{"formula": "Fe2NiW", "sg": "I-4m2", "case": "(100) slab, 3.6 Å thin film", "xc": "HSE", "density of states within about 0.2 eV of the Fermi level [states/eV per atom]": 0.358, "spin polarisation near the Fermi level [%]": -22.92, "largest spin moment on one atom [μB]": 3.365}
{"formula": "Ge2HoRu2", "sg": "I4/mmm", "xc": "PBEsol+SOC", "density of states within about 0.2 eV of the Fermi level [states/eV per atom]": 1.192, "largest spin moment on one atom [μB]": 3.459, "largest orbital moment on one atom, in size [μB]": 3.636, "experimental value": "ordered moment 6.6 μB (for Ho)"}
{"formula": "Ba3CuIn", "sg": "C2/m", "case": "(110) slab, 8.4 Å thin film", "xc": "r²SCAN", "density of states within about 0.2 eV of the Fermi level [states/eV per atom]": 0.997}
{"formula": "Ti8Ta", "sg": "I4/mmm", "xc": "r2SCAN+D3(BJ)", "density of states within about 0.2 eV of the Fermi level [states/eV per atom]": 1.458}
{"formula": "IrSiTa", "sg": "Pnma", "case": "(001) slab, 10.9 Å thin film", "xc": "GGA-PBEsol", "density of states within about 0.2 eV of the Fermi level [states/eV per atom]": 0.657}
{"formula": "AlCo2Ru", "sg": "Fm-3m", "xc": "LDA", "density of states within about 0.2 eV of the Fermi level [states/eV per atom]": 1.078, "mean Fermi velocity [10⁵ m/s]": 2.148, "spin polarisation near the Fermi level [%]": -39.74, "largest spin moment on one atom [μB]": 1.347}
{"formula": "In4TaTi5", "sg": "P4/mmm", "xc": "GGA-PBEsol", "density of states within about 0.2 eV of the Fermi level [states/eV per atom]": 0.995, "shear modulus (Hill average) [GPa]": 47.29, "Young's modulus (Hill average) [GPa]": 124.7, "elastic constant C11 [GPa]": 198.2, "elastic constant C12 [GPa]": 41.31, "elastic constant C13 [GPa]": 97.77}
{"formula": "BaCu2Rh", "case": "(11-20) slab, ~8 Å thick, indexed on the ordered crystal's axes, outermost Cu replaced by Ag", "xc": "GGA-PBEsol", "density of states within about 0.2 eV of the Fermi level [states/eV per atom]": 0.602}
{"formula": "SrPtZn", "case": "(10-10) film, about 12 Å thick (on the ordered crystal's own axes), with Ba for the outermost Sr", "xc": "HSE", "density of states within about 0.2 eV of the Fermi level [states/eV per atom]": 0.235}
{"formula": "Au2Ga2LaZn", "sg": "P-3m1", "case": "(11-20) slab, 8.7 Å thin film", "xc": "r²SCAN", "density of states within about 0.2 eV of the Fermi level [states/eV per atom]": 0.597}
{"formula": "NbO8TiW2", "sg": "Cmmm", "case": "(010) slab, 10.3 Å thin film", "xc": "r²SCAN", "density of states within about 0.2 eV of the Fermi level [states/eV per atom]": 0.512}
{"formula": "CrTa5", "sg": "C2/m", "case": "(110) slab, 9.1 Å thin film", "xc": "r²SCAN", "remark": "doubtful", "density of states within about 0.2 eV of the Fermi level [states/eV per atom]": 1.087}